tetragonal CrO2(100)/TiO2(100) (P4_2/mnm) junction by r2SCAN+rVV10 => shortest film–substrate distance 1.92 angstrom, potential step due to the interface dipole -0.762 eV
P63/mmc Tc(10-10) on P3121 BiPO4(0001) by r2SCAN+rVV10 => shortest film–substrate distance 2.03 angstrom, potential step due to the interface dipole -0.0369 eV